Calculated properties

TiVSi4 (F222) was studied in DFT-PBE, where its lattice constant a equals 4.694 Å, its lattice constant b equals 8.127 Å, its lattice constant c equals 8.457 Å, its density equals 4.347 g/cm³, its mean distance to the nearest neighbour equals 2.501 Å and its mean distance from V to its 10 nearest neighbours equals 2.635 Å.

SnGe2SiO8 (C2) was studied in DFT-PBEsol, where its lattice constant a equals 7.041 Å, its lattice constant b equals 7.015 Å and its lattice constant c equals 7.415 Å.

GaScN₂ (Cm, no. 8) was studied in DFT-PBEsol, where its lattice constant a equals 11.46 Å, its lattice constant b equals 3.374 Å, its lattice constant c equals 6.092 Å, its density equals 4.791 g/cm³, its mean distance to the nearest neighbour equals 1.975 Å and its mean distance from Sc to its 4 nearest neighbours equals 2.096 Å.

Within DFT-PBEsol, substitutional Bi on the S site (site 1 of 2) in HgS (P6₃mc, no. 186) (+0.75% biaxial strain in the (0001) plane, 1/16 doping) is found to have a lattice constant a of 4.196 Å, a lattice constant c of 13.79 Å, a mean distance from the doped site to its 4 nearest neighbours of 2.782 Å and a change in volume per atom of 2.089 %.

Within DFT-PBE, Bi substituting for Pb in PbGeO4 (Cmmm) (1 in 4) is found to have a lattice constant a of 6.729 Å, a lattice constant b of 6.856 Å, a lattice constant c of 3.201 Å, a mean distance from the doped site to its 6 nearest neighbours of 2.192 Å and a change in volume per atom of 1.150 %.

Substitutional P on the Si site (site 2 of 4) in GeSi₄ (R3̄m, no. 166) (1 out of 24) was studied in DFT-PBE, where its lattice constant a equals 3.906 Å, its lattice constant c equals 47.67 Å, its mean distance from the doped site to its 4 nearest neighbours equals 2.370 Å and its change in volume per atom equals -0.668 %.

Substitutional N on the O site (6-fold site) in Sc₂O₃ (P3̄m1, no. 164) (5.56% N doping) was studied in DFT-PBEsol, where its lattice constant a equals 3.358 Å, its lattice constant c equals 5.533 Å, its mean distance from the doped site to its 6 nearest neighbours equals 2.387 Å and its change in volume per atom equals 0.329 %.

Within DFT-PBE, substitutional Cu on the Zn site (site 3 of 4) in Zn₂MgO₃ (P3m1, no. 156) (8.33% Cu doping) is found to have a lattice constant a of 3.290 Å, a lattice constant c of 15.71 Å, a mean distance from the doped site to its 4 nearest neighbours of 2.015 Å and a change in volume per atom of -0.015 %.

Al₄Cu₂NiPt (Pmm2, no. 25) was studied in DFT-PBE, where its lattice constant a equals 3.023 Å, its lattice constant b equals 4.215 Å, its lattice constant c equals 8.441 Å, its density equals 7.547 g/cm³, its mean distance to the nearest neighbour equals 2.549 Å and its mean distance from Ni to its 14 nearest neighbours equals 2.751 Å.

Within DFT-PBE, rock-salt VC is found to have a lattice constant a of 4.154 Å, a density of 5.834 g/cm³, a mean distance to the nearest neighbour of 2.077 Å and a shortest distance between two atoms of 2.077 Å. As measured, it has a = 4.18 Å (NaCl type) and a density of 5.77 g/cm³ (specific gravity).

NbTa₂C₂Si (I4mm, no. 107) was studied in DFT-PBE, where its lattice constant a equals 3.093 Å, its lattice constant c equals 17.76 Å, its density equals 9.909 g/cm³, its mean distance to the nearest neighbour equals 2.267 Å and its shortest distance between two atoms equals 2.150 Å.

Cu4SnN4 (P-43m) was studied in DFT-PBE, where its lattice constant a equals 4.808 Å.

C11b NbSi2 (I4/mmm) was studied in DFT-PBE, where its lattice constant a equals 3.283 Å, its lattice constant c equals 8.258 Å, its density equals 5.561 g/cm³, its mean distance to the nearest neighbour equals 2.692 Å and its shortest distance between two atoms equals 2.684 Å. When NbSi2 (hexagonal, P6222) is measured, the density is 5.45 g/cm³.

SnSi₂O₆ (C2, no. 5) was studied in DFT-PBEsol, where its lattice constant a equals 9.199 Å, its lattice constant b equals 4.865 Å, its lattice constant c equals 5.680 Å, its density equals 3.540 g/cm³, its mean distance to the nearest neighbour equals 1.660 Å and its mean distance from Sn to its 4 nearest neighbours equals 1.937 Å.

Substitutional Ga on the Ge site (next to 3 C and 1 Ge) in Ge₂SiC (Cm, no. 8) (25% Ga doping) was studied in DFT-PBEsol, where its lattice constant a equals 12.45 Å and its lattice constant b equals 3.402 Å.

Within DFT-PBE, Al substituting for Hg in CdHgTe2 (P-4m2) (1 in 8) is found to have a lattice constant a of 4.696 Å, a lattice constant c of 6.613 Å, a mean distance from the doped site to its 4 nearest neighbours of 2.692 Å and a change in volume per atom of -0.413 %.